r²SCAN+SOC predicts that a tetragonal ordered W0.5Mo0.5Pd2(110) slab [P4/mmm] (7.7 Å film) has an electron work function of 4.61 eV. DFT-r2SCAN gives a tetragonal CoPtNi2(100) slab [I-4m2] (3.6 Å film) an electron work function of 4.98 eV. TPSS gives a monoclinic IrPTe(001) slab [P21/c] (6.0 Å film) an electron work function of 4.67 eV. r²SCAN+SOC gives the (110) surface of CaAgGa4 [C2/m] (15.3 Å film) an electron work function of 3.86 eV. DFT-PBEsol predicts that a trigonal Cr2Al(10-10) slab [P-3m1] (3.5 Å film) has an electron work function of 3.95 eV. DFT-PBEsol gives a rhombohedral ZrTa2WC4(11-20) slab [R3m] (6.3 Å film) an electron work function of 4.01 eV. r²SCAN+rVV10 gives a two-dimensional structure of monoclinic WSeTe [C2/m] (4 layers) an electron work function of 4.75 eV. MVS predicts that an orthorhombic Ca2Ag(110) slab [Pnma] (5.3 Å film) has an electron work function of 2.74 eV.